Calculated properties

[LAK with a full core hole on r²SCAN geometries] a-In–Ga–Zn–O with cation ratio In:Ga:Zn = 1:1:4, O atom (neighbours Ga at 1.86 Å (which has 4 O), Zn at 1.92 Å (4 O), In at 2.09 Å (6 O)), defect-free, quenched sample 5, 1 eV broadening, energy scale calibrated to ZnO's measured peak (remark: such values missed their lab check; a learned potential made the glass): onset of the O K-edge absorption (where the cross-section reaches 0.25 Mb) = 532.16 eV, centroid of the O K-edge absorption (over 528 to 548 eV) = 538.37 eV, peak energy of the O K-edge absorption (1st of 2 peaks) = 534.3 eV, peak energy of the O K-edge absorption (2nd of 2 peaks) = 537.1 eV
[r2SCAN] Si at the Cu/β-Si3N4 coincidence phase boundary, (111) plane of Cu against (0001) plane of β-Si3N4, one solute atom per 0.50 nm², matched at 9:1 surface cells, rotated by 0°, Si3N4 strained by -0.3% and -0.3% (remark: not checked against measurements; an idealized interface, with no sites tried inside the Si3N4; the fracture surfaces are metastable; the conductor would break within itself first; includes a transfer of charge that parted faces wouldn't have): free-surface segregation energy from a substitutional site in bulk Cu (negative if bound) (solute on the Si3N4 fracture surface) = -0.54 eV
[r2SCAN] β-Ga2O3, (C_O–Vac_O) defect complex, on the O site with 4 Ga neighbours at a mean 2.01 Å and the O site with 3 Ga neighbours at a mean 1.87 Å, net spin 1 μB at charge +3 and 0 μB at charge +2 (remark: one charge is never the lowest (negative U); the pair isn't bound at some charges; such barriers missed their lab check, and real ones can be far lower): classical capture barrier from the configuration-coordinate curves (electron capture at charge +3) = 0.46 eV
[CCSD(T)//ωB97X-D3(BJ)] Zn(C2H4)(C2H5) + OH abstraction channel of the gas-phase O + Zn(C2H5)2 reaction: reaction enthalpy at 298 K = -35.3 kJ/mol
[ωB97M-V/SMD//B3LYP-D4] aqueous Si-Si bond cleavage of SiHF-Si by water with NH3 assisting, ten-atom silicon cage capped with H, edge site, as on the (100) face (cluster model), 3 further explicit waters, etchant at 1 mol/L, associative path (remark: this method missed its lab check): electronic energy of the reactant complex relative to the separated reactants = -40.8 kJ/mol, electronic energy of the first transition state relative to the separated reactants (Si-O forms and H transfer) = -34.0 kJ/mol, electronic energy of the first intermediate relative to the separated reactants (adduct) = -62.9 kJ/mol, electronic energy of the second intermediate relative to the separated reactants (with the bond broken and a new group on the center) = -49.6 kJ/mol, electronic energy of the third transition state relative to the separated reactants (H transfer) = -30.4 kJ/mol, electronic energy of the product complex relative to the separated reactants = -121.7 kJ/mol
[r²SCAN+rVV10] fluorinated α-Al2O3(0001) with 10.2 F/nm², reaction Al* + 3 F* + SiCl4(g) → Al vacancy + AlF2Cl(g) + SiFCl3(g) at a top Al atom (originally bonded to 3 F and 3 O), in a rebuilt form of the surface, 1.37 nm² cell (remark: this method missed its lab check on which materials etch; the surface has many rebuilt forms, and lower ones may exist): overall reaction energy per atom removed = 4.47 eV
[PBEsol on HSE06 geometries] HfZrO4 (Pc), F on O's site next to Y on Zr's site, polar orthorhombic phase, Hf and Zr in alternate (001) planes, charge -1, spin 1/2, on the O site with 1 Hf and 2 Zr at a mean 2.11 Å, about C1 symmetry, nucleus: O with 2 Hf at 2.14 to 2.18 Å and 2 Zr at 2.14 to 2.18 Å, 2.18 Å from the atom with the most spin (remark: this charge is never the stable one): isotropic ¹⁷O hyperfine coupling a = 0.09 MHz, axial ¹⁷O hyperfine coupling b (A∥ = a + 2b) = -5.73 MHz, quadrupole coupling eQVzz/h of ¹⁷O = -0.77 MHz, net spin on the atom (in its Voronoi cell) = 0.073 electrons
[r2SCAN] oxygen vacancy in amorphous In–Nb–O (In:Nb = 5:1) (remark: a learned potential made the glass; not checked against measurements): standard deviation over sites of the lowest single-hop barrier (charge +2, the vacancy moves) = 0.20 eV